Simulation summary

Within HSE06@PBE, B4 magnesia is found to have a calculated bandgap of 4.99 eV. Experimentally, MgO (rock-salt, Fm-3m) has a band gap of 7.8 eV (approximate).